First-principles data

At the EV93 level, BaSrMgIn (110) (F-43m, #216) (8.8 Å film) (remark: doubtful) shows an electronic density of states near the Fermi level (within about 0.2 eV) of 0.972 states/eV per atom.
At the WC level, InSn2Te4 (110) (I-42d, #122) (3.7 Å film) shows an electronic density of states near the Fermi level (within about 0.2 eV) of 0.689 states/eV per atom.
According to GAM, Sc2TiZn3 (110) (P4/mmm, #123) (6.9 Å film) has an electronic density of states near the Fermi level (within about 0.2 eV) of 1.249 states/eV per atom.
At the DFT-HSE06 level, V4Pd (010) (Fmmm, #69) (6.4 Å film) shows an electronic density of states near the Fermi level (within about 0.2 eV) of 0.734 states/eV per atom.
According to DFT-PBEsol, Hf3Cu (110) (P4/mmm, #123) (4.4 Å film) has an electronic density of states near the Fermi level (within about 0.2 eV) of 1.058 states/eV per atom.
At the DFT-r2SCAN level, TaPt2Ni (100) (Pmmn, #59) (8.8 Å film) shows an electronic density of states near the Fermi level (within about 0.2 eV) of 0.595 states/eV per atom.
At the mTASK level, RhPt2Ga2 (P-3m1, #164) shows an electronic density of states near the Fermi level (within about 0.2 eV) of 0.192 states/eV per atom.
At the DFT (LDA) level, ZrTi2Te6 (P-31m, #162) shows an electronic density of states near the Fermi level (within about 0.2 eV) of 0.496 states/eV per atom.
At the DFT-r2SCAN level, BaRhIn2 (001) (Cmcm, #63) (4.0 Å film) shows an electronic density of states near the Fermi level (within about 0.2 eV) of 1.242 states/eV per atom.
At the DFT (LDA) level, Pt4Ag (001) (C2/m, #12) (12.0 Å film) shows an electronic density of states near the Fermi level (within about 0.2 eV) of 1.530 states/eV per atom.
According to DFT-r2SCAN, Ni5Si (010) (Cmmm, #65) (20.4 Å film) has an electronic density of states near the Fermi level (within about 0.2 eV) of 0.799 states/eV per atom, a spin polarization P close to the Fermi level of -50.53 % and a maximum spin magnetic moment on a single atom of 0.456 Bohr magnetons.
At the DFT-r2SCAN level, NiSn3 (10-10) (P63/m, #176) (12.2 Å film) shows an electronic density of states near the Fermi level (within about 0.2 eV) of 0.415 states/eV per atom.
According to HSE06+D3(BJ), an atomically thin sheet of Ti2PS2 (R-3m, #166) (3 layers) has an electronic density of states near the Fermi level (within about 0.2 eV) of 0.380 states/eV per atom.
At the DFT (LDA) level, NbNi (101) (P4/mmm, #123) (13.2 Å film) shows an electronic density of states near the Fermi level (within about 0.2 eV) of 1.095 states/eV per atom.
At the WC level, L10 VPt (110) (9.4 Å film) shows an electronic density of states near the Fermi level (within about 0.2 eV) of 1.085 states/eV per atom.
At the DFT-HSE06 level, the (110) surface of RhPdNiAl (F-43m) (4.2 Å film) shows an electronic density of states near the Fermi level (within about 0.2 eV) of 0.382 states/eV per atom, a spin polarization P close to the Fermi level of -15.76 % and a maximum spin magnetic moment on a single atom of 1.228 Bohr magnetons.